Computed values

Compound	Space group	Theory	Cell volume per atom [A^3/atom]
wolframite-type NaScW₂O₈	-	r²SCAN	12.1
UCuP2	I4/mmm	r²SCAN	17.0
rhombohedral CsPb₂O₄	No. 160	r²SCAN	20.4
Ti12CuGa3	P4/mmm	r²SCAN	16.0